* gas-phase reaction Mo(MeCp)(CO)(NO) + SiH3NHSiH3 → MoH(N(SiH3)2)(MeCp)(CO)(NO), second reactant: a molecular model of an imide bridge; surface modeled: silicon nitride: ωB97M-V//ωB97X-D3(BJ) Eckart tunneling factor at the highest transition state (100 °C) 1, Eckart tunneling factor at the highest transition state (200 °C) 1, Eckart tunneling factor at the highest transition state (300 °C) 1, Eckart tunneling factor at the highest transition state (400 °C) 1
* the gas-phase protolysis MnCp2 + CH3OH → Mn(CH3O)Cp + CpH: ωB97M-V//ωB97X-D3(BJ) (remark: this method missed its lab check on transition metals' reaction enthalpies; a ground state's spin is unsure) reaction enthalpy at 298 K 46.7 kJ/mol, Gibbs energy of reaction at 100 °C and 1 bar 35.6 kJ/mol, Gibbs energy of reaction at 200 °C and 1 bar 32.9 kJ/mol, Gibbs energy of reaction at 300 °C and 1 bar 30.4 kJ/mol, Gibbs energy of reaction at 400 °C and 1 bar 28.0 kJ/mol
* isolated slab with 6 metal-atom layers built from bulk ferroelectric Pca21 ZrO2 in the (001) orientation, polar axis c, 1×2 cell, with 2 × (OH⁻ added on the positive face and H⁺ added on the negative face), doped with 1 Zn for Zr and 1 O vacancy per 53 Å² cell, dopants in the outermost cation layer at the polarization's positive face: r2SCAN+rVV10 (remark: not checked against measurements; the doped film is only metastable) mean change on doping in the bond vectors of cation layer 1 (counted from the polarization's positive face) 0.53 Å, mean change on doping in the bond vectors of cation layer 2 (counted from the polarization's positive face) 0.13 Å, mean change on doping in the bond vectors of cation layer 3 (counted from the polarization's positive face) 0.06 Å, mean change on doping in the bond vectors of cation layer 4 (counted from the polarization's positive face) 0.02 Å, mean change on doping in the bond vectors of cation layer 5 (counted from the polarization's positive face) 0.01 Å, mean change on doping in the bond vectors of cation layer 6 (counted from the polarization's positive face) 0.00 Å
* BiSbTe3 [P2/m], interstitial Ru, an ordered alloy, with the pure elements as reservoirs: HSE06 (remark: an unsure finite-size correction; a lower state may be missing; a hybrid suits this metal reservoir poorly; not checked against measurements) formation energy with Fermi level in mid gap 1.03 eV, most stable charge with Fermi level in mid gap 2 e, formation energy with Fermi level at valence band top (charge +2) 0.40 eV, formation energy with Fermi level at valence band top (charge +1) 0.79 eV, formation energy with Fermi level at valence band top (charge 0) 1.25 eV, formation energy with Fermi level at valence band top (charge -2) 2.24 eV
* aqueous cleavage of the Si-O bond in SiH3-OH by H2O with help from H3PO4, 3 further explicit waters, etchant at 1 mol/L, associative path: LC-ωPBE-D3(BJ)/SMD//B3LYP-D4 (remark: this method missed its lab check) Gibbs energy barrier at 25 °C (largest rise from the reactants or any minimum reached first) 54.0 kJ/mol, log10 of the Eyring rate per bond in s⁻¹ (25 °C, 1 mol/L of etchant) 3.3
* exposed (100) plane of delta-phase ZnCl2, reaction Zn(py)2* + 2 Cl* → Zn vacancy + ZnCl2(py)2(g) (py = pyridine) at a top Zn atom (originally bonded to 4 Cl), 1.82 nm² cell: ωB97M-V//r2SCAN+rVV10 (remark: not checked against measurements) desorption energy of the etch product 2.32 eV
* amorphous SiO2 with 2.1 OSiMe3 and 2.1 OH per nm², etch step (*O)3Si(OH) + HF(g) + HF(g) → (*O)2SiF(OH) + *OH + HF(g) (HF breaking the Si-O back bond, with a second HF as the proton's relay), at the Si that starts bonded to O at 1.60, O at 1.61, O at 1.62 and O at 1.65 Å, whose 1.60 Å bond breaks, 1.45 nm² cell: r2SCAN+rVV10 (remark: one patch of a glass that a learned potential made; one site of one small amorphous model) calculated gap of the thin slab with its surface states (before the step) 5.60 eV, calculated gap of the thin slab with its surface states (after the step, with any gaseous product gone) 5.56 eV
* 2×1-reconstructed Si(100) slab with both atoms of every dimer singly F-terminated, surface Si atom (bonded to F and 2 Si, and to O of the adsorbate; 1.4 Å below the adsorbate-free surface's top heavy atom) beside reacted hexafluoroacetylacetone (enol) (inserted into a surface Si-Si bond), coverage 0.85 per nm²: PBEsol ΔSCF on r2SCAN+rVV10 geometries (remark: its lab check passed, but had no case like this; other products may be lower) core-level Si 2p3/2 binding energy (from the vacuum level of the adsorbate-free surface, calibrated to one measured line) 107.50 eV, core-level Si 2p3/2 binding-energy shift (relative to the substrate's own line) 1.87 eV